| compound | symmetry | system | theory | remark | defect formation enthalpy ΔHf [eV] |
|---|---|---|---|---|---|
| La2PtSi2 | C2/m | neutral H interstitial, 30-atom cell, from the pure elements | rVV10 | doubtful: it includes the strain energy of another functional's geometry | -0.69 |